half-Heusler HfRuSb by r2SCAN meta-GGA → theoretical bandgap 0.00 eV
Ag₂ZnI₄ [I-4, No. 82] by HSE06 hybrid DFT → theoretical bandgap 3.16 eV
CsK2Au3Bi2 [R-3m] by r2SCAN meta-GGA → theoretical bandgap 1.11 eV
BaMg₂SeS₂ [Immm, No. 71] by evGW@r2SCAN → theoretical bandgap 3.58 eV
Pb₂TeSe₆ [C2/m, No. 12] by GGA-PBEsol → theoretical bandgap 0.00 eV
SbScO3 [R3m] by HSE06 hybrid DFT → theoretical bandgap 4.72 eV
Sr₂BaPbS₄ [P2/m, No. 10] by DD-r2SCANH → theoretical bandgap 3.75 eV
LiRuF₆ [P312, No. 149], +3% biaxial strain in the (11-20) plane, other dimensions held by DD-PBE0 → theoretical bandgap 6.31 eV